DFT results

| crystal | case | method | remark | surface-normal component of the infrared intensity per cell [km/mol] |
|---|---|---|---|---|
| hydroxylated α-Al2O3(0001) surface with 15.3 bridging OH groups per nm² | band of the torsion of CH3 bonded to Al (one mode per cell) at the reacting site after the step O-SiMe3* + Al2Me6 → O-Al2Me5* + SiMe4 (earlier: SiMe3(NMe2) binds at O-H and loses NMe2 as HNMe2), 1.4 nm² per periodic cell | r2SCAN+rVV10 | not checked against measurements; the product may have lower forms; less sure, as it couples to atoms that were held | 6.7 |
| α-cristobalite SiO2(101) with 4.9 single silanols per nm² | band of the bend of OH bonded to Si (mixed with the motion of the slab's own bonds; Si-O stretch of OH bonded to Si; 2 modes per cell) at the reacting site before the step O-HfCl3* + H2O → O-HfCl2(OH)* + HCl (earlier: HfCl4 binds at O-H and loses Cl as HCl), 1.6 nm² cell | r2SCAN+rVV10 | not checked against measurements; less sure, as it couples to atoms that were held | 140 |